compound	space group	case	method	remark	result
ZrNBr	-	two-dimensional (2D) nanosheet	DFT (PBEsol)	-	calculated band gap 1.62 eV
rhombohedral RuIr3O8	R-3, no. 148	-	DFT-LDA	doubtful	density of states within about 0.4 eV of the Fermi level 0.603 states/eV per atom